Compound; Symmetry; System; Theory; Remark; Result
K2CrSe2; Ibam; -; DFT (r2SCAN); not the ground state; formation enthalpy -1.1 eV atom⁻¹
Cs2NiBr5; P4/mmm; -; HISS; doubtful; average electron effective mass 3.03 m_0
C3H5NS2; P-1; -; rVV10; -; formation enthalpy -0.1 eV atom⁻¹
MoWB4; R-3m; R-3m order with 0% unlike pairs; PET-OMat-S (machine-learned potential); -; relative energy taking the R-3m atomic ordering with 14% unlike-species pairs as zero 1.357 meV/atom
Cd4Ga6O12S; I-43m; -; DFT (r2SCAN); -; "mass density 4.861 g/cm3; mean nearest-neighbour distance 1.934 Å; a 9.070 Å; mean distance d_avg of the 3 nearest atoms from the Cd site 2.202 Å"
GdCoGe3; Cmmm; -; DFT-PBEsol; -; formation enthalpy -0.6 eV atom⁻¹
Sc3CoPt2; P4/mmm; under biaxial strain of -1.5% in the (001) plane; DFT (LDA); doubtful; "spin polarization near EF -0.12 %; maximum site-projected spin moment 0.179 μ_B"
Sr3MoS6; C2/m; -; PET-MAD-S 1.6 (machine-learned potential); -; lowest zone-center optical phonon frequency (negative if imaginary) -76.02 cm-1